Computed values

A Ga atom (bonded to 4 O; 3.50 Å from the defect) at an O vacancy (charge +2; the missing O was bonded to 3 In; nearest metals In at 2.3 Å, In at 2.5 Å, In at 2.7 Å, In at 3.2 Å and Ga at 3.5 Å) in non-crystalline InGaZnO4 formed by cooling at 270 kelvin per picosecond was studied in r2SCAN (remark: not checked against measurements; a learned potential made the glass; without the cell's charged background, about 0.2 eV higher per unit of positive charge; with the core hole its sign may differ), where its Ga 1s BE shift (initial state only) vs. mean Ga BE of the defect-free film equals 0.11 eV and its initial-state gallium 1s core-electron binding energy minus that of the same atom without the defect equals -0.06 eV.
A Ga atom (bonded to 4 O; 3.03 Å from the defect) at an O vacancy (charge +2; the missing O was bonded to 2 In and 1 Ga; nearest metals Ga at 2.0 Å, Ga at 2.4 Å, In at 2.4 Å, In at 3.0 Å and Ga at 3.0 Å) in amorphous multicomponent oxide with In, Ga and Zn cations in a mole ratio of 1:3:2 was studied in r2SCAN (remark: not checked against measurements; a learned potential made the glass; includes a lasting rearrangement of the glass; without the cell's charged background, about 0.2 eV higher per unit of positive charge; with the core hole its sign may differ), where its Ga 1s BE shift (initial state only) vs. mean Ga BE of the defect-free film equals -0.44 eV and its initial-state gallium 1s core-electron binding energy minus that of the same atom without the defect equals 0.08 eV.
Within r2SCAN, a Ga atom (with a share of the trapped electrons; neighbours O at 1.89, 1.91 and 1.94 Å; nearest metal Zn at 2.93 Å; 2.48 Å from the defect) at interstitial H (charge -1; as a hydroxyl; nearest metals Ga at 2.5 Å, In at 2.5 Å, In at 2.6 Å, In at 2.7 Å and Zn at 2.8 Å) in amorphous In-Ga-Zn oxide (In:Ga:Zn = 1:1:4) (remark: not checked against measurements; a learned potential made the glass; it may ionize in a larger cell; metals trap two of the electrons, and in HSE06 such forms are almost never as stable as charge +1; includes a lasting rearrangement of the glass; without the cell's charged background, about 0.2 eV higher per unit of positive charge; with the core hole its sign may differ) is found to have a Ga 1s BE shift (initial state only) vs. mean Ga BE of the defect-free film of -0.22 eV and an initial-state gallium 1s core-electron binding energy minus that of the same atom without the defect of -0.16 eV.
A Ga atom (bonded to 4 O; 3.31 Å from the defect) at an O vacancy holding one H (charge -1; as H on metal; the missing O was bonded to 4 Ga; nearest metals Ga at 1.7 Å, Ga at 2.0 Å, Ga at 2.2 Å, Ga at 2.2 Å and Ga at 3.3 Å) in In-Ga-O in the amorphous phase (In:Ga at. ratio 1:2) was studied in r2SCAN (remark: not checked against measurements; a learned potential made the glass; it may ionize in a larger cell; metals trap two of the electrons, and in HSE06 such forms are almost never as stable as charge +1; without the cell's charged background, about 0.2 eV higher per unit of positive charge; with the core hole its sign may differ), where its Ga 1s BE shift (initial state only) vs. mean Ga BE of the defect-free film equals -0.26 eV and its initial-state gallium 1s core-electron binding energy minus that of the same atom without the defect equals -0.30 eV.
A Ga atom (bonded to 4 O; 3.55 Å from the defect) at interstitial H (charge -1; as a hydroxyl; nearest metals Ga at 2.5 Å, Ga at 2.5 Å, Ga at 2.6 Å, Ga at 2.7 Å and Ga at 2.7 Å) in Ga2O3 in the amorphous phase was studied in r2SCAN (remark: not checked against measurements; a learned potential made the glass; metals trap two of the electrons, and in HSE06 such forms are almost never as stable as charge +1; includes a lasting rearrangement of the glass; without the cell's charged background, about 0.2 eV higher per unit of positive charge; with the core hole its sign may differ), where its Ga 1s BE shift (initial state only) vs. mean Ga BE of the defect-free film equals 0.01 eV and its initial-state gallium 1s core-electron binding energy minus that of the same atom without the defect equals 0.06 eV.
Within r2SCAN, a Ga atom (bonded to 4 O; 3.25 Å from the defect) at an O vacancy (charge +2; the missing O was bonded to 1 In, 1 Ga and 2 Zn; nearest metals Zn at 2.3 Å, In at 2.7 Å, Zn at 2.7 Å, Ga at 2.9 Å and Ga at 3.3 Å) in amorphous multicomponent oxide with In, Ga and Zn cations in a mole ratio of 3:1:2 (remark: not checked against measurements; a learned potential made the glass; without the cell's charged background, about 0.2 eV higher per unit of positive charge; with the core hole its sign may differ) is found to have a Ga 1s BE shift (initial state only) vs. mean Ga BE of the defect-free film of -0.06 eV and an initial-state gallium 1s core-electron binding energy minus that of the same atom without the defect of 0.00 eV.
A Ga atom (with a share of the trapped electrons; neighbours O at 1.82, 1.88 and 1.91 Å; nearest metal Zn at 2.57 Å; 1.77 Å from the defect) at an O vacancy (charge 0; the missing O was bonded to 2 Ga and 2 Zn; nearest metals Zn at 1.7 Å, Ga at 1.8 Å, Ga at 1.8 Å, Zn at 2.6 Å and Zn at 3.1 Å) in Ga-Zn-O in the amorphous phase (Ga:Zn at. ratio 1:1) was studied in r2SCAN (remark: not checked against measurements; a learned potential made the glass; with the core hole its sign may differ), where its Ga 1s BE shift (initial state only) vs. mean Ga BE of the defect-free film equals 0.06 eV and its initial-state gallium 1s core-electron binding energy minus that of the same atom without the defect equals 0.04 eV.
Within r2SCAN, a Ga atom (with a share of the trapped electrons; neighbours O at 1.94, 1.97, 1.97 and 2.09 Å; nearest metal Ga at 2.41 Å; 2.52 Å from the defect) at interstitial H (charge -1; as a hydroxyl; nearest metals Ga at 2.5 Å, Ga at 2.5 Å, Zn at 2.9 Å, Ga at 3.0 Å and Ga at 3.2 Å) in Ga-Zn-O in the amorphous phase (Ga:Zn at. ratio 2:1) (remark: not checked against measurements; a learned potential made the glass; metals trap two of the electrons, and in HSE06 such forms are almost never as stable as charge +1; includes a lasting rearrangement of the glass; without the cell's charged background, about 0.2 eV higher per unit of positive charge; with the core hole its sign may differ) is found to have a Ga 1s BE shift (initial state only) vs. mean Ga BE of the defect-free film of 0.02 eV and an initial-state gallium 1s core-electron binding energy minus that of the same atom without the defect of -0.38 eV.
Within r2SCAN, a Ga atom (bonded to 4 O; 3.38 Å from the defect) at an O vacancy holding one H (charge +1; as H on metal; the missing O was bonded to 3 In; nearest metals In at 2.0 Å, In at 2.2 Å, In at 2.5 Å, Ga at 3.4 Å and In at 3.4 Å) in In-Ga-O in the amorphous phase (In:Ga at. ratio 1:1) (remark: not checked against measurements; a learned potential made the glass; without the cell's charged background, about 0.2 eV higher per unit of positive charge; with the core hole its sign may differ) is found to have a Ga 1s BE shift (initial state only) vs. mean Ga BE of the defect-free film of 0.23 eV and an initial-state gallium 1s core-electron binding energy minus that of the same atom without the defect of 0.20 eV.
Within r2SCAN, a Ga atom (neighbours O at 1.88, 1.88 and 1.90 Å; H at 1.53 Å; nearest metal Ga at 2.93 Å; 1.53 Å from the defect) at interstitial H (charge -1; as H on metal; nearest metals Ga at 1.5 Å, Ga at 2.8 Å, Ga at 3.1 Å, Ga at 3.3 Å and In at 3.4 Å) in In-Ga-O in the amorphous phase (In:Ga at. ratio 1:5) (remark: not checked against measurements; a learned potential made the glass; usually not the lowest form at this charge; without the cell's charged background, about 0.2 eV higher per unit of positive charge; with the core hole its sign may differ) is found to have a Ga 1s BE shift (initial state only) vs. mean Ga BE of the defect-free film of -0.54 eV and an initial-state gallium 1s core-electron binding energy minus that of the same atom without the defect of -0.64 eV.
A Ga atom (bonded to 4 O; 3.34 Å from the defect) at interstitial H (charge +1; as a hydroxyl; nearest metals Ga at 2.4 Å, In at 2.6 Å, In at 2.7 Å, In at 2.8 Å and In at 3.1 Å) in amorphous multicomponent oxide with In, Ga and Zn cations in a mole ratio of 2:1:3 was studied in r2SCAN (remark: not checked against measurements; a learned potential made the glass; without the cell's charged background, about 0.2 eV higher per unit of positive charge; with the core hole its sign may differ), where its Ga 1s BE shift (initial state only) vs. mean Ga BE of the defect-free film equals -0.05 eV and its initial-state gallium 1s core-electron binding energy minus that of the same atom without the defect equals 0.13 eV.
A Ga atom (bonded to 5 O; 3.67 Å from the defect) at interstitial H (charge -1; as H on metal; nearest metals Ga at 1.6 Å, In at 2.7 Å, Zn at 2.8 Å, In at 3.1 Å and Ga at 3.5 Å) in amorphous In-Ga-Zn oxide (In:Ga:Zn = 2:2:1) was studied in r2SCAN (remark: not checked against measurements; a learned potential made the glass; usually not the lowest form at this charge; includes a lasting rearrangement of the glass; without the cell's charged background, about 0.2 eV higher per unit of positive charge; with the core hole its sign may differ), where its Ga 1s BE shift (initial state only) vs. mean Ga BE of the defect-free film equals -0.23 eV and its initial-state gallium 1s core-electron binding energy minus that of the same atom without the defect equals 0.01 eV.
Within r2SCAN, a Ga atom (bonded to 5 O; to 4 O without the defect; 2.45 Å from the defect) at interstitial H (charge +1; as a hydroxyl; nearest metals Ga at 2.4 Å, Ga at 2.4 Å, Ga at 2.7 Å, Ga at 2.8 Å and Ga at 3.2 Å) in amorphous In-Ga-Zn oxide (In:Ga:Zn = 1:2:1) (remark: not checked against measurements; a learned potential made the glass; includes a lasting rearrangement of the glass; without the cell's charged background, about 0.2 eV higher per unit of positive charge; with the core hole its sign may differ) is found to have a Ga 1s BE shift (initial state only) vs. mean Ga BE of the defect-free film of -0.16 eV and an initial-state gallium 1s core-electron binding energy minus that of the same atom without the defect of 0.01 eV.
Within r2SCAN, a Ga atom (neighbours O at 1.79, 1.80, 1.87 and 1.91 Å; nearest metal Zn at 2.93 Å; 2.42 Å from the defect) at interstitial H (charge +1; as a hydroxyl; nearest metals Ga at 2.4 Å, Ga at 2.5 Å, Ga at 2.8 Å, Ga at 2.8 Å and In at 3.2 Å) in amorphous multicomponent oxide with In, Ga and Zn cations in a mole ratio of 2:3:1 (remark: not checked against measurements; a learned potential made the glass; without the cell's charged background, about 0.2 eV higher per unit of positive charge; with the core hole its sign may differ) is found to have a Ga 1s BE shift (initial state only) vs. mean Ga BE of the defect-free film of 0.36 eV and an initial-state gallium 1s core-electron binding energy minus that of the same atom without the defect of 0.46 eV.
Within r2SCAN, a Ga atom (bonded to 4 O; 3.31 Å from the defect) at an O vacancy (charge +2; the missing O was bonded to 2 Ga and 1 Zn; nearest metals Zn at 2.0 Å, Ga at 2.2 Å, Ga at 2.3 Å, Ga at 2.5 Å and Ga at 3.3 Å) in amorphous multicomponent oxide with In, Ga and Zn cations in a mole ratio of 2:1:1 (remark: not checked against measurements; a learned potential made the glass; without the cell's charged background, about 0.2 eV higher per unit of positive charge; with the core hole its sign may differ) is found to have a Ga 1s BE shift (initial state only) vs. mean Ga BE of the defect-free film of -0.07 eV and an initial-state gallium 1s core-electron binding energy minus that of the same atom without the defect of 0.06 eV.
Within r2SCAN, a Ga atom (bonded to 5 O; 3.85 Å from the defect) at interstitial H (charge +1; as a hydroxyl; nearest metals Zn at 2.4 Å, Zn at 2.5 Å, Zn at 2.5 Å, Zn at 2.6 Å and Ga at 2.8 Å) in amorphous multicomponent oxide with In, Ga and Zn cations in a mole ratio of 1:3:6 (remark: not checked against measurements; a learned potential made the glass; without the cell's charged background, about 0.2 eV higher per unit of positive charge; with the core hole its sign may differ) is found to have a Ga 1s BE shift (initial state only) vs. mean Ga BE of the defect-free film of -0.02 eV and an initial-state gallium 1s core-electron binding energy minus that of the same atom without the defect of 0.01 eV.